| formula | symmetry | system | theory | remark | CO adsorption energy (RPA) [eV] |
|---|---|---|---|---|---|
| KAg2Au3 | P6/mmm | (10-11) slab, sites: 2 | RPA, on RPBE's structures | relaxed again to a volume 8% larger than its try's | -0.27 |
| Ti7MoN8 | Fm-3m | (100) slab, sites: 2 | RPA, on RPBE's structures | - | -1.17 |